Calculated properties

* Cd3Zn2S2Se3 in R3m: r2SCAN meta-GGA lattice constant a 4.113 Å, lattice constant c 51.06 Å